Simulation summary

- A15 Cr3Ru: DFT-LDA ΔHf 0.09 eV/atom
- orthorhombic Br1 Cl1 F1 H3 Pb1 [Pnma]: r²SCAN+D3(BJ) ΔHf -0.23 eV/atom
- trigonal Mo1 O6 Ta2 [P-31m]: HSE06 hybrid DFT ΔHf -2.39 eV/atom
- hexagonal C1 Ta1 [P63/mmc]: r2SCAN meta-GGA bulk modulus B0 268 GPa [lab value: C1 Ta1 (Fm-3m): bulk modulus = 330 GPa (298 K, isothermal)]